formula  system  functional  remark  reaction enthalpy at 298 K [kJ/mol]
gas-phase reaction CH3CH(CH3)CHC(CH3)CH3 → CH3CHCHC(CH3)CH3 + CH3  -  r²SCAN+rVV10//PBE0-D3(BJ)  -  259.8
gas-phase reaction Ru(hfac)2(CO)2 → Ru(hfac)2(CO) + CO  hfac: hexafluoroacetylacetonate  ωB97M(2)//PBE0-D3(BJ)  the same calculation in ωB97M-V missed its lab check  180.4